Simulation summary

| crystal | functional | remark | result |
|---|---|---|---|
| cubic BAs(110)/cubic CdF2(111) interface | r2SCAN+rVV10 | - | work per unit area to separate the interface into two free surfaces 1.45 J m-2; closest atomic contact across the interface 1.45 angstrom; interface dipole (ID) 0.421 eV |
| Fm-3m RbH(110) on F-43m CdSe(110), fit 3 | r2SCAN+rVV10 | - | work per unit area to separate the interface into two free surfaces 1.04 J m-2; closest atomic contact across the interface 1.83 angstrom; interface dipole (ID) -3.09 eV |
| hexagonal K3As(10-10)/tetragonal CuGaS2(101) interface | r2SCAN+rVV10 | - | work per unit area to separate the interface into two free surfaces 0.974 J m-2; closest atomic contact across the interface 2.34 angstrom; interface dipole (ID) -2.12 eV |
| Im-3m W(110) on R-3m AgScO2(01-12), fit 2 | r2SCAN+rVV10 | this method failed a lab check: work of separation | work per unit area to separate the interface into two free surfaces 2.44 J m-2 |